Crystal  Symmetry  System  Functional  Result
Co2Pt2Ni  Imm2, No. 44  -2.25% (001) biaxial strain  PBEsol  d_max from Ni to its first coordination shell 3.069 angstrom; strain component in the direction normal to (001) 2.665 %
Lu2SSe2  Imm2, No. 44  -  r²SCAN  total-energy difference E − E(ordered Immm) -9.305 meV atom⁻¹
Na2Ta2Se3S  P3m1, No. 156  (0001)-plane biaxial strain: +2%, cell clamped out of plane  MGGAC  directionally averaged hole effective mass (harmonic mean) 0.616 mₑ
C6F4I2  P21/c, No. 14  -  r2SCAN+D3(BJ)  me* 0.78 mₑ
arsenic monoselenide  P21/c, No. 14  external pressure of 4 GPa  rev-vdW-DF2  me* 0.33 mₑ
NbFe6Ge4Si2  P6/mmm  -  PET-OMat-S (machine-learned potential)  cell volume per atom 12.9 A^3/atom
LiRhSe2  P-3m1  -  HSE06  calculated smallest direct gap 1.633 eV
CdZn5Se4Te2  P31m  -1.6% biaxial strain in the (0001) plane  PET-MAD-S 1.6+D3(BJ) (machine-learned potential)  cell volume per atom 24.6 A^3/atom
InBP2  P3m1  +1.5% biaxial strain in the (0001) plane  PBEsol  cell volume per atom 18.2 A^3/atom
CsUZrTe5  Pmma, No. 51  applied [001]–[010] shear of +2.25%  TM  mean density of states in a window of roughly ±0.4 eV centred on EF 0.578 states/eV per atom; spin polarization near the Fermi level 51.42 %; largest local spin magnetic moment μ_spin 2.013 Bohr magnetons
Na2H11PO8  Pmn21, No. 31  +3% axial strain along [100] at fixed cross-section  HSE06+D3(BJ)  calculated E_gap 7.03 eV
CaGe4O9  C2  +1% biaxial strain in the (010) plane, other dimensions held  rigid-ion Morse (force field)  strain-induced change in total energy 2.367 meV atom⁻¹; mean in-plane stress σ∥ (positive = tensile) 2.896 GPa